formula & case & method & remark & result \\
\hline
the aqueous oxidation of the Si-Si bond of SiH3-SiH3 (a cluster model of silicon) by H2O2 & 6 further explicit waters, etchant at 1 mol/L, an alternative to the lowest path found, one-step oxidation & ωB97M-V/SMD//B3LYP-D4 & this method missed its lab check & ΔG‡ at 25 °C (maximum rise in G from the reactants or any prior minimum) 132.1 kJ mol⁻¹ \\
zircon-type ZrSiO$_{4}$ & N$_{\mathrm{O}}$-N$_{\mathrm{O}}$ pair, charge +1, spin 1/2, about C1 symmetry, nucleus: Si with 3 O at 1.62 Å and 1 N at 1.77 Å, 2.57 Å from the atom with the most spin & DFT-HSE06 & a lower, rearranged state exists; the isotropic part lacks core polarization & isotropic ²⁹Si hyperfine parameter A$_{iso}$ -64.7 MHz; anisotropic ²⁹Si hyperfine constant b (A∥ = a + 2b) -6.86 MHz \\
amorphous oxide with a metal composition of In:Ga:Zn = 3:1:2 & Zn atom (bonded to 5 O; 2.60 Å from the defect) at interstitial H (charge -1; as a hydroxyl; nearest metals In at 2.5 Å, In at 2.6 Å, Zn at 2.6 Å, Zn at 2.7 Å and Zn at 2.7 Å) & DFT-r2SCAN & not checked against measurements; a learned potential made the glass; metals trap two of the electrons, and in HSE06 such forms are almost never as stable as charge +1; includes a lasting rearrangement of the glass; without the cell's charged background, about 0.2 eV higher per unit of positive charge; with the core hole its sign may differ & Zn 1s binding energy shift without final-state effects, relative to the Zn average in the defect-free film 0.00 eV; defect-induced initial-state shift in the Zn 1s binding energy of the same atom 0.24 eV \\
a Ga dangling bond (backed by three N) near the interface of SiO2 on the polar faces of Al0.25Ga0.75N & 0.6 Å into the Al0.25Ga0.75N from interface 1, the metal face, (0001), of Al0.25Ga0.75N against SiO2, total charge 0, reaction: among the atoms of Ga• + HCl, a step that breaks Ga-Cl, Ga-H, Ga-O and Cl-H and forms Al-Cl and O-H & LC-ωPBE + transition-state theory with a kT/h prefactor & one path at one site in one model; a more direct path may be much lower; not checked against measurements & log10 k$_{r}$ (s⁻¹, ZPE-corrected, T = 125 °C) 2.7; log10 k$_{r}$ (s⁻¹, ZPE-corrected, T = 400 °C) 7.1 \\
Al-site P at the commensurate Al$_{3}$Sc(111)/TaN(0001) heterointerface, with TaN in the WC structure type and N-terminated & 1 solute per 0.87 nm², 1:4 surface unit cell match, twist angle 0°, TaN strain -1.6% and -1.6% & DFT-PBEsol & not checked against measurements; an idealized interface, with no sites tried inside the TaN & segregation energy at the most stable site, relative to a substitutional site in bulk Al$_{3}$Sc (negative = favorable segregation) -0.19 eV \\
gaseous Y(NH2)(NMe2)2 & name: amidobis(dimethylamido)yttrium & binary-encounter-Bethe (BEB) theory on G0W0 levels//ωB97X-D3(BJ) & not checked against measurements & electron-impact TICS at 50 eV 25.0 Å²; electron-impact TICS at 70 eV 26.2 Å²; electron-impact TICS at 100 eV 25.3 Å²; electron-impact TICS at 200 eV 19.9 Å²; electron-impact TICS at 500 eV 11.6 Å²; electron-impact TICS at 1000 eV 7.02 Å² \\
Ga dangling bond (backed by three N) with added NH2 near the interface of Al2O3 on Al0.25Ga0.75N(0001) & 0.8 Å deep in Al$_{0.25}$Ga$_{0.75}$N, interface 1, Ga-face (0001) Al$_{0.25}$Ga$_{0.75}$N/Al$_{2}$O$_{3}$ & DFT-HSE06 & one site in one model; the passivant also bonds to other atoms; its depth differs with its charge & net spin magnetic moment in charge state 0 0.00 μB \\
gaseous TiF4(thf) & name: tetrafluoro(tetrahydrofuran)titanium & G0W0@ωB97X-D3(BJ)//ωB97X-D3(BJ) & not checked against measurements & E$_{B}$ of occupied level 19 (numbered from the HOMO, degenerate levels grouped) 25.8 eV; E$_{B}$ of occupied level 20 (numbered from the HOMO, degenerate levels grouped) 33.2 eV; E$_{B}$ of occupied level 21 (numbered from the HOMO, degenerate levels grouped) 35.6 eV \\
thermal Ni(PF$_{3}$)$_{4}$–SiH$_{2}$Cl$_{2}$ ALD of NiSi onto a NiSi(010) slab terminated by both Ni and Si (axes b < a < c) & doses: 10 Pa for 2 s then 100 Pa for 10 s, with 5 s purges & a mean-field microkinetic model on optB88-vdW//rev-vdW-DF2 (worse than guessing on published processes) & this model missed its lab check; no growth of NiSi; that may be false, as this functional puts deposition too far uphill & net Ni deposition per ALD cycle at 100 °C 0.00 atoms/nm²; net Si deposition per ALD cycle at 100 °C 0.00 atoms/nm²; net Ni deposition per ALD cycle at 200 °C 0.00 atoms/nm²; net Si deposition per ALD cycle at 200 °C 0.011 atoms/nm²; net Ni deposition per ALD cycle at 300 °C 0.00 atoms/nm²; net Si deposition per ALD cycle at 300 °C 0.00 atoms/nm² \\
layer of H atoms on the Al/Cu-terminated (001) facet of η2-CuAl (lattice axes ordered b < c < a) & simulation cell of 1.23 nm² in the surface plane & RPBE//rev-vdW-DF2 & not checked against measurements; the surface itself rearranges; at best metastable in rev-vdW-DF2; may be far too high, as forms that rebuild the surface were set aside & mean energy of formation per adsorbate from H$_{2}$(g) at 23.5 per nm² 0.24 eV \\
Pd(111) with 1.0 Br/nm² on the terrace & etch step *PdBr + *Br → PdBr2(g) (the Pd is an adatom, and takes Br from the terrace), lateral cell area of 1.05 nm² & RPBE//r2SCAN+rVV10 & not checked against measurements; another form of the site takes a further ligand with no barrier; its electronic state is in doubt & energy change of the surface reaction up to the adsorbed products, without desorption -0.11 eV; reaction energy to the adsorbed product in its most stable configuration found -0.14 eV \\
alpha-Al$_{2}$O$_{3}$ & H$_{\mathrm{i}}$-Zr$_{\mathrm{Al}}$ pair, q = +1, S = 1/2, approximately C1 symmetry & DD-PBE0 on HSE06 geometries & this charge is never the stable one & total spin population on the Al atoms 0.01 electrons; total spin population on the H atoms 0.55 electrons; total spin population on the O atoms 0.34 electrons; total spin population on the Zr atoms 0.11 electrons \\